crystal, space group, method, result
CaYbC2Br, P-1, r2SCAN, reflectance (λ = 450 nm) 13 %; reflectance (λ = 550 nm) 19 %; reflectance (λ = 633 nm) 29 %; reflectance (λ = 650 nm) 30 %
GaICl, C2/m, r2SCAN+rVV10, energy separation ΔE to the next valence band 0.92 eV
TiAu4Al, "C2/m, no. 12", r2SCAN, stiffness coefficient c11 255 GPa; stiffness coefficient c12 142 GPa; stiffness coefficient c13 123 GPa; stiffness coefficient c22 180 GPa; stiffness coefficient c23 139 GPa; stiffness coefficient c33 198 GPa
Eu7Cl2F12, "P-6, no. 174", r2SCAN, spacing between the uppermost valence band and the next one of like spin 0.00 eV
HfZr2Ni4Sb4, "I-42m, no. 121", r2SCAN, mean atomic volume 20.0 Å3/atom
Rb2MgMnH6, "P-3m1, no. 164", r2SCAN, avg. Bader vol. (Rb) 29.6 Å3; avg. Bader vol. (Mg) 6.1 Å3; avg. Bader vol. (Mn) 12.3 Å3; avg. Bader vol. (H) 12.8 Å3
BaPd2SnAs, "I4/mmm, no. 139", r2SCAN, avg. Bader vol. (Ba) 25.0 Å3; avg. Bader vol. (Pd) 21.7 Å3; avg. Bader vol. (Sn) 23.2 Å3; avg. Bader vol. (As) 21.3 Å3
ordered Mg0.8Hg0.2S, "R3m, no. 160", r2SCAN, bulk modulus B0 59 GPa
Cs2NbBr4F2, "C2/m, no. 12", r2SCAN+rVV10, Nb–F nearest-neighbor distance 1.91 Å; Nb–Br nearest-neighbor distance 2.61 Å; Cs–F nearest-neighbor distance 3.25 Å
CoNb2O6, C2/m, r2SCAN+U, formation enthalpy -2.60 eV atom⁻¹
RaWF6, "C2/m, no. 12", r2SCAN+U, W spin moment magnitude (with SOC) 0.91 μB; total spin moment (SOC included) 1.96 μB per formula unit
CePd2Al3, "P6/mmm, no. 191", r2SCAN, cerium 5d occupation number per atom 2.3; barycentre of the filled part of the Ce 5d band referenced to the Fermi energy -2.19 eV; cerium 4f occupation number per atom 1.1; barycentre of the filled part of the Ce 4f band referenced to the Fermi energy -0.35 eV; palladium 4d occupation number per atom 9.3; barycentre of the filled part of the Pd 4d band referenced to the Fermi energy -3.64 eV